orthorhombic Co₂Ni (Cmcm), (110) surface plane, top layer half a layer of Co, then CoNi; r2SCAN; outer atoms move out from slab middle (Co) -0.14 Å
hexagonal perovskite RbNiCl₃, (112̄0) surface plane, top layer Cl, then RbNiCl; r²SCAN+U; outer atoms move out from slab middle (Cl) -0.10 Å
trigonal SrAl₂Ge₂ (P3̄m1), (0001) surface plane, top layer Al, then Ge; r2SCAN; outer atoms move out from slab middle (Al) -0.18 Å
monoclinic Ag₃FeV₂O₈ (C2/c), (114̄) surface plane, top layer O, then O and O; r²SCAN+U; outer atoms move out from slab middle (O) -0.07 Å
monoclinic PtP₂S₆ (C2), (001) surface plane, top layer 3 S, then P; r²SCAN+rVV10; outer atoms move out from slab middle (S) 0.01 Å
alpha-Ca, (100) surface plane, top layer Ca, then Ca; r2SCAN; outer atoms move out from slab middle (Ca) -0.07 Å
orthorhombic Ba₂CuF₆ (Cmce), (001) surface plane, top layer half a layer of F, then F; r2SCAN; outer atoms move out from slab middle (F) -0.08 Å
rhombohedral CdZnSeS (R3m), (112̄0) surface plane, top layer CdZnSeS, then CdZnSeS; r2SCAN; outer atoms move out from slab middle (Cd) -0.25 Å; outer atoms move out from slab middle (S) -0.23 Å; outer atoms move out from slab middle (Zn) -0.67 Å; outer atoms move out from slab middle (Se) 0.46 Å
tetragonal AgIn₂AsTe₂ (I4̄m2), (001) surface plane, top layer half a layer of Ag, then Te; r²SCAN+rVV10; outer atoms move out from slab middle (Ag) -1.44 Å
tetragonal LaVO₄, (110) surface plane, top layer 2 O, then LaV; r2SCAN; outer atoms move out from slab middle (O) -0.01 Å
BaAuSeF (Cmme), (111) surface, ending in half a plane of Au over Se; r2SCAN; outer atoms move out from slab middle (Au) 0.09 Å
orthorhombic MgSe₂O₅ (Pbcn), (110) surface plane, top layer O, then Mg; r2SCAN; outer atoms move out from slab middle (O) 0.20 Å
tetragonal CaN₂ (I4/mmm), (001) surface plane, top layer N, then Ca; r2SCAN; outer atoms move out from slab middle (N) -0.01 Å
M-LiTa₃O₈, (110) surface plane, top layer O, then O; r2SCAN; outer atoms move out from slab middle (O) 0.08 Å
delafossite CuTaN2 (R-3m), (01-18) surface, ending in N over CuTa; r2SCAN; outer atoms move out from slab middle (N) -0.05 Å
orthorhombic Tb₃GaO₆ (Cmc2₁), (110) surface plane, top layer O, then Tb; r2SCAN; outer atoms move out from slab middle (O) -0.22 Å